{"compound": "CoBi2GeO6", "space_group": "R3, #146", "method": "PET-OMat-S (machine-learned potential)", "C44 [GPa]": 34.03}
{"compound": "Sc2CoSiN4", "space_group": "P-6m2", "method": "DFT (PBEsol)", "volume [Å^3/atom]": 11.3}
{"compound": "CuCo", "space_group": "P-6m2", "method": "DFT (PBE)", "bulk elastic modulus [GPa]": 167}
{"compound": "Mg6S3SeTe2", "space_group": "P3m1, #156", "method": "PET-OMat-S (machine-learned potential)", "remark": "without LO-TO splitting", "ω_max(Γ) [cm-1]": 374}